First-principles data

compound & symmetry & theory & remark & result \\
\hline
Pm-3m MgPd(100) on Pmn21 Cu2CdGeS4(010) & - & r2SCAN+rVV10 & - & minimum interfacial distance 2.40 Å; interface dipole potential -0.0947 eV \\
P-31m SrSb2O6(10-12) on Fm-3m ZrO2(110) & - & r2SCAN+rVV10 with HSE06 band edges & - & E$_{v}$(SrSb$_{2}$O$_{6}$) - E$_{v}$(ZrO$_{2}$) -0.893 eV; E$_{c}$(SrSb$_{2}$O$_{6}$) - E$_{c}$(ZrO$_{2}$) -1.03 eV \\
AlOCl/HfS$_{3}$ bilayer & - & r2SCAN+rVV10 with HSE06 band edges & this method failed a lab check: barrier for holes & E$_{v}$(HfS$_{3}$) - E$_{v}$(AlOCl) 2.34 eV \\
Cmcm Nb$_{2}$B$_{3}$(010)/Fm$\bar{3}$m BaF$_{2}$(110) & - & r2SCAN+rVV10 & this method failed a lab check: work of separation & work of separation W$_{sep}$ 0.762 J m⁻² \\
Fm-3m NaBr(100) on R-3m RbDyO2(0001) & - & r2SCAN+rVV10 & - & work of separation W$_{sep}$ 0.119 J m⁻²; minimum interfacial distance 3.86 Å; interface dipole potential 0.254 eV \\
Cd$_{4}$SeS$_{3}$ & Pmn2$_{1}$ & r2SCAN+rVV10 & - & interfacial adhesion work W$_{adh}$ with Ag(001) at the r²SCAN+rVV10 level 0.88 J m⁻² \\
Pmmn Cu$_{3}$Sn(001)/Cmcm HfGe$_{2}$(021) & - & r2SCAN+rVV10 & - & work of separation W$_{sep}$ 1.61 J m⁻²; minimum interfacial distance 2.40 Å; contact potential difference (CPD) -0.170 eV \\
Fm$\bar{3}$m CoSi$_{2}$(111)/Fm$\bar{3}$m CeO$_{2}$(111) & - & r2SCAN+rVV10 & - & minimum interfacial distance 1.68 Å; interface dipole potential 0.681 eV \\
ThCuAs$_{2}$ (103) surface & P4/nmm & DFT (r2SCAN) & perhaps lowered by a distortion & surface energy 1.0 J m⁻² \\
I-42m Cu2ZnSiTe4(001) on P-4m2 AlInAs2(100) [zincblende (110)], fit 3 & - & r2SCAN+rVV10 & - & work of separation W$_{sep}$ 0.473 J m⁻²; minimum interfacial distance 2.33 Å; interface dipole potential 0.114 eV \\
P6$_{2}$22 TaGe$_{2}$(10$\bar{1}$0)/P6$_{3}$/mmc Os(0001), fit 4 & - & r2SCAN+rVV10 & - & work of separation W$_{sep}$ 3.90 J m⁻²; minimum interfacial distance 2.49 Å; contact potential difference (CPD) -1.44 eV \\
P4$_{2}$/nmc HfO$_{2}$(100)/Pna2$_{1}$ BeSiN$_{2}$(010) stack & - & r2SCAN+rVV10 with HSE06 band edges & - & E$_{v}$(HfO$_{2}$) - E$_{v}$(BeSiN$_{2}$) -1.35 eV; E$_{c}$(HfO$_{2}$) - E$_{c}$(BeSiN$_{2}$) -1.54 eV \\